Calculated properties

- CaNi3Al2 in P6/mmm: PBEsol stiffness matrix element C44 74.86 GPa, Poisson's ratio (Hill) 0.246, longitudinal acoustic velocity (polycrystalline average) 6.417 km s⁻¹, transverse wave speed c_T in a polycrystalline solid 3.723 km s⁻¹, Debye temperature from elastic wave velocities 501.7 K
- SnCdAg2Br6 in R3, no. 146: PET-MAD-S 1.6 (machine-learned potential) stiffness matrix element C44 7.07 GPa, Poisson's ratio (Hill) 0.409, longitudinal acoustic velocity (polycrystalline average) 2.882 km s⁻¹, transverse wave speed c_T in a polycrystalline solid 1.128 km s⁻¹, Debye temperature from elastic wave velocities 123.2 K
- AgRuCo in I4mm, no. 107: PET-OMat-S (machine-learned potential) stiffness matrix element C44 78.23 GPa, Poisson's ratio (Hill) 0.287, longitudinal acoustic velocity (polycrystalline average) 4.728 km s⁻¹, transverse wave speed c_T in a polycrystalline solid 2.582 km s⁻¹, Debye temperature from elastic wave velocities 354.6 K
- PdWSi2 in P4/mmm, no. 123: PET-OMAD-S (machine-learned potential) stiffness matrix element C44 35.87 GPa, Poisson's ratio (Hill) 0.399, longitudinal acoustic velocity (polycrystalline average) 4.955 km s⁻¹, transverse wave speed c_T in a polycrystalline solid 2.028 km s⁻¹, Debye temperature from elastic wave velocities 284.9 K
- Al2La2S in R-3m, no. 166: PET-MAD-S 1.6 (machine-learned potential) stiffness matrix element C44 42.70 GPa, Poisson's ratio (Hill) 0.264, longitudinal acoustic velocity (polycrystalline average) 4.969 km s⁻¹, transverse wave speed c_T in a polycrystalline solid 2.813 km s⁻¹, Debye temperature from elastic wave velocities 314.7 K
- Ga3AlAs3Bi in R3m, no. 160: PET-MAD-S 1.6 (machine-learned potential) stiffness matrix element C44 32.28 GPa, Poisson's ratio (Hill) 0.249, longitudinal acoustic velocity (polycrystalline average) 4.322 km s⁻¹, transverse wave speed c_T in a polycrystalline solid 2.498 km s⁻¹, Debye temperature from elastic wave velocities 282.5 K
- LuHI in R-3m, no. 166: rVV10 stiffness matrix element C44 8.86 GPa, Poisson's ratio (Hill) 0.300
- VGaLi2O4 in I-4, no. 82: MACE-MPA-0 (machine-learned potential) stiffness matrix element C44 57.29 GPa, Poisson's ratio (Hill) 0.304, longitudinal acoustic velocity (polycrystalline average) 5.971 km s⁻¹, transverse wave speed c_T in a polycrystalline solid 3.167 km s⁻¹, Debye temperature from elastic wave velocities 465.8 K
- Cu2PdPt in Fm-3m, no. 225: PBEsol stiffness matrix element C44 109.2 GPa, Poisson's ratio (Hill) 0.409
- Cd3MgSeTe3 in R3m, no. 160: PET-OMat-S (machine-learned potential) stiffness matrix element C44 11.89 GPa, Poisson's ratio (Hill) 0.332, longitudinal acoustic velocity (polycrystalline average) 3.286 km s⁻¹, transverse wave speed c_T in a polycrystalline solid 1.647 km s⁻¹, Debye temperature from elastic wave velocities 169.8 K
- CuAgSi in P-6m2, no. 187: SevenNet-0 (machine-learned potential) (remark: doubtful: it relaxed to a cell whose proportions differ from the given one's by over 8%) stiffness matrix element C44 12.64 GPa, Poisson's ratio (Hill) 0.421
- Cu2NaRbSe2 in P-3m1, no. 164: PBEsol stiffness matrix element C44 16.23 GPa, Poisson's ratio (Hill) 0.259, longitudinal acoustic velocity (polycrystalline average) 3.865 km s⁻¹, transverse wave speed c_T in a polycrystalline solid 2.205 km s⁻¹, Debye temperature from elastic wave velocities 258.5 K
- Bi4S4ICl3 in P3m1: rVV10 stiffness matrix element C44 8.47 GPa, highest Γ-point phonon frequency of the simulation cell 247.9 cm⁻¹, energy relative to the composition-weighted average of BiSCl and BiSI in their P3m1 forms 6.225 meV per atom, Poisson's ratio (Hill) 0.284
- Zn2AgLa in R3m, no. 160: MACE-MPA-0 (machine-learned potential) stiffness matrix element C44 25.19 GPa, Poisson's ratio (Hill) 0.341, longitudinal acoustic velocity (polycrystalline average) 3.497 km s⁻¹, transverse wave speed c_T in a polycrystalline solid 1.718 km s⁻¹, Debye temperature from elastic wave velocities 204.1 K
- Zn3BeS2Se2 in R3m, no. 160: PET-OMAD-S (machine-learned potential) stiffness matrix element C44 30.83 GPa, Poisson's ratio (Hill) 0.291, longitudinal acoustic velocity (polycrystalline average) 5.090 km s⁻¹, transverse wave speed c_T in a polycrystalline solid 2.761 km s⁻¹, Debye temperature from elastic wave velocities 341.4 K
- Na2CdGeS4 in I-4: MACE-MPA-0 (machine-learned potential) stiffness matrix element C44 16.13 GPa, Poisson's ratio (Hill) 0.366, longitudinal acoustic velocity (polycrystalline average) 3.691 km s⁻¹, transverse wave speed c_T in a polycrystalline solid 1.697 km s⁻¹, Debye temperature from elastic wave velocities 192.9 K
- Au6PdAl in I4/mmm, no. 139: PET-OMat-S (machine-learned potential) stiffness matrix element C44 16.65 GPa, Poisson's ratio (Hill) 0.443, longitudinal acoustic velocity (polycrystalline average) 3.108 km s⁻¹, transverse wave speed c_T in a polycrystalline solid 0.993 km s⁻¹, Debye temperature from elastic wave velocities 130.6 K
- ScNiSn in F-43m: PBEsol stiffness matrix element C44 36.55 GPa, isotropically averaged Drude plasma energy 4.014 eV, ⟨ρλ⟩ (orientational average) 10.77 10⁻¹⁶ Ω m², Poisson's ratio (Hill) 0.312, longitudinal acoustic velocity (polycrystalline average) 5.039 km s⁻¹, transverse wave speed c_T in a polycrystalline solid 2.632 km s⁻¹
- Ga2B2As3Sb in R3m: PBEsol stiffness matrix element C44 50.94 GPa, Poisson's ratio (Hill) 0.225, theoretical Vickers hardness (H_v, empirical model) 8.836 GPa, longitudinal acoustic velocity (polycrystalline average) 5.468 km s⁻¹, transverse wave speed c_T in a polycrystalline solid 3.255 km s⁻¹, Debye temperature from elastic wave velocities 401.5 K
- RuMoW2 in Fm-3m, no. 225: HSE06 stiffness matrix element C44 134.8 GPa, Poisson's ratio (Hill) 0.335, longitudinal acoustic velocity (polycrystalline average) 5.559 km s⁻¹, transverse wave speed c_T in a polycrystalline solid 2.768 km s⁻¹, Debye temperature from elastic wave velocities 373.9 K
- Ag2MgGeTe4 in I-4: LDA stiffness matrix element C44 17.89 GPa, Poisson's ratio (Hill) 0.386, longitudinal acoustic velocity (polycrystalline average) 3.511 km s⁻¹, transverse wave speed c_T in a polycrystalline solid 1.514 km s⁻¹, Debye temperature from elastic wave velocities 163.3 K
- RbClF in I4/mmm, no. 139: PET-MAD-S 1.6 (machine-learned potential) stiffness matrix element C44 1.87 GPa, Poisson's ratio (Hill) 0.363, longitudinal acoustic velocity (polycrystalline average) 3.235 km s⁻¹, transverse wave speed c_T in a polycrystalline solid 1.499 km s⁻¹, Debye temperature from elastic wave velocities 172.7 K
- CoGa2 in P4/mmm: MACE-MPA-0 (machine-learned potential) stiffness matrix element C44 53.47 GPa, Poisson's ratio (Hill) 0.280, longitudinal acoustic velocity (polycrystalline average) 5.325 km s⁻¹, transverse wave speed c_T in a polycrystalline solid 2.943 km s⁻¹, Debye temperature from elastic wave velocities 397.8 K
- CsKH2 in R3m: MACE-MPA-0 (machine-learned potential) stiffness matrix element C44 8.29 GPa, Poisson's ratio (Hill) 0.280, longitudinal acoustic velocity (polycrystalline average) 3.272 km s⁻¹, transverse wave speed c_T in a polycrystalline solid 1.809 km s⁻¹, Debye temperature from elastic wave velocities 200.9 K
- AlHfBi in P4/nmm: PET-OMat-S (machine-learned potential) stiffness matrix element C44 29.39 GPa, Poisson's ratio (Hill) 0.338, longitudinal acoustic velocity (polycrystalline average) 3.204 km s⁻¹, transverse wave speed c_T in a polycrystalline solid 1.584 km s⁻¹, Debye temperature from elastic wave velocities 184.9 K
- AuSbF6 in R-3, no. 148: SevenNet-l3i5 (machine-learned potential) stiffness matrix element C44 4.32 GPa, Poisson's ratio (Hill) 0.336, longitudinal acoustic velocity (polycrystalline average) 1.576 km s⁻¹, transverse wave speed c_T in a polycrystalline solid 0.784 km s⁻¹, Debye temperature from elastic wave velocities 101.2 K
- Ta2GaB in P63/mmc: PET-OMat-S (machine-learned potential) stiffness matrix element C44 132.9 GPa, Poisson's ratio (Hill) 0.243, longitudinal acoustic velocity (polycrystalline average) 5.012 km s⁻¹, transverse wave speed c_T in a polycrystalline solid 2.921 km s⁻¹, Debye temperature from elastic wave velocities 389.6 K
- Sn3NO4F3 in R3, no. 146: SevenNet-l3i5 (machine-learned potential) stiffness matrix element C44 3.94 GPa, Poisson's ratio (Hill) 0.364, longitudinal acoustic velocity (polycrystalline average) 1.874 km s⁻¹, transverse wave speed c_T in a polycrystalline solid 0.866 km s⁻¹, Debye temperature from elastic wave velocities 109.6 K
- Ni2MnMgC in P4/mmm, no. 123: PET-OMat-S (machine-learned potential) (remark: not the ground state) stiffness matrix element C44 79.29 GPa, Poisson's ratio (Hill) 0.259, longitudinal acoustic velocity (polycrystalline average) 6.651 km s⁻¹, transverse wave speed c_T in a polycrystalline solid 3.791 km s⁻¹, Debye temperature from elastic wave velocities 560.7 K
- InAlLa2Sr4O2 in I4/mmm, no. 139: MACE-MPA-0 (machine-learned potential) stiffness matrix element C44 39.58 GPa, Poisson's ratio (Hill) 0.214, longitudinal acoustic velocity (polycrystalline average) 4.267 km s⁻¹, transverse wave speed c_T in a polycrystalline solid 2.572 km s⁻¹, Debye temperature from elastic wave velocities 283.1 K
- SnGeSi4 in P3m1, no. 156: PBEsol stiffness matrix element C44 44.76 GPa, Poisson's ratio (Hill) 0.230, theoretical Vickers hardness (H_v, empirical model) 7.576 GPa, longitudinal acoustic velocity (polycrystalline average) 6.208 km s⁻¹, transverse wave speed c_T in a polycrystalline solid 3.676 km s⁻¹, Debye temperature from elastic wave velocities 428.5 K
- InPtRhHf in I-4m2, no. 119: PET-OMat-S (machine-learned potential) stiffness matrix element C44 76.65 GPa, Poisson's ratio (Hill) 0.330, longitudinal acoustic velocity (polycrystalline average) 4.273 km s⁻¹, transverse wave speed c_T in a polycrystalline solid 2.154 km s⁻¹, Debye temperature from elastic wave velocities 277.6 K